Computed values

## fluorite-type cobalt disilicide, -2% equibiaxial strain in (001)
vdW-DF results
lowest zone-center optical phonon frequency (negative if imaginary): 282.3 cm-1